Computed values

C5H4N4O (space group P2_1/c, No. 14) | r2SCAN+rVV10 | distance to the next valence band: 0.00 eV
C14H13NO3S (space group P-1, No. 2) | r2SCAN+rVV10 | distance to the next valence band: 0.07 eV
AlAgTeSe (space group I2_12_12_1, No. 24) | r2SCAN+rVV10 | distance to the next valence band: 0.01 eV
Rb3TlI4 (space group I4/mmm) | r2SCAN+rVV10 | distance to the next valence band: 0.70 eV
LiTbO2 (lithium terbium oxide) (space group Pnma, No. 62) | r²SCAN | distance to the next valence band: 0.00 eV
BaMgS2O8 (space group R-3, No. 148) | r²SCAN | distance to the next valence band: 0.00 eV
Cs3Cu3P2 (cesium copper phosphide) (space group R-3m, No. 166) | r2SCAN+rVV10 | distance to the next valence band: 0.19 eV
Ge2O3F2 (space group P-1, No. 2) | r²SCAN | distance to the next valence band: 0.60 eV
Al4Mg2Si5O18 (space group Cccm, No. 66) | r²SCAN | distance to the next valence band: 0.01 eV
CdCrO4 (space group C2/m) | r²SCAN | distance to the next valence band: 0.03 eV
TbY3V4O16 (terbium yttrium vanadium oxide) (space group C222, No. 21) | r²SCAN | distance to the next valence band: 0.03 eV
Ta3SeCl7 (space group P3m1, No. 156) | r2SCAN+rVV10 | distance to the next valence band: 0.04 eV